{"formula": "RbRaF6", "sg": "Pm-3", "case": "under uniaxial strain of -2% in the [001] direction", "xc": "r²SCAN+SOC", "V/N [Å³ per atom]": 17.3}
{"formula": "CsSiH2", "sg": "C2", "xc": "PET-OMAD-S (machine-learned potential)", "ΔE_f [eV/atom]": -0.17}